DFT results

r2SCAN-L predicts that Ag<sub>3</sub>In<sub>2</sub> in No. 164 (remark: doubtful: it includes the strain energy of another functional's geometry) has an energy relative to the Fddd phase of -45.42 meV atom⁻¹.
AM05 gives NbSn<sub>2</sub> in No. 139 (remark: doubtful: it includes the strain energy of another functional's geometry) an energy relative to the Fddd phase of 26.40 meV atom⁻¹.